Calculated properties

formula	case	theory	remark	result
gaseous IrO(hfac)(CO)2	hfac: hexafluoroacetylacetonate	ωB97M-V//ωB97X-D3(BJ)	-	ΔE(singlet → triplet) 39.0 kJ/mol
gaseous Cu(NH2)2I	-	r2SCAN-D4//ωB97X-D3(BJ)	spin-contaminated	ΔE(singlet → triplet) 18.8 kJ/mol
gaseous Ru(tmm)Cl2(CO)2	tmm: trimethylenemethane	ωB97M-V//ωB97X-D3(BJ)	a species has a lower, rearranged form	ΔE(singlet → triplet) 77.3 kJ/mol
gaseous Mo(CH3CH(CH3)O)(N(CH3)2)3	-	ωB97M-V//ωB97X-D3(BJ)	-	ΔE(singlet → triplet) 36.6 kJ/mol
gaseous Mo(NH2)4	-	ωB97M-V//ωB97X-D3(BJ)	-	ΔE(singlet → triplet) 28.1 kJ/mol
gaseous Ir(CH3CH(CH3)O)Cl2	-	PBE0-D3(BJ)//ωB97X-D3(BJ)	strong spin-orbit coupling is left out	ΔE(singlet → triplet) 11.1 kJ/mol
gaseous RuBrCl3	-	PBE0-D3(BJ)//ωB97X-D3(BJ)	a ground state's spin is unsure	ΔE(singlet → triplet) 19.2 kJ/mol; energy of the quintet relative to the singlet 7.4 kJ/mol